Simulation summary

Q: What does r2SCAN meta-GGA give for orthorhombic ScMgAl2 (Cmcm, orthorhombic)?
A: The imaginary part of the interband dielectric function at 3 eV is 18 and the imaginary part of the interband dielectric function at 5 eV is 8.8.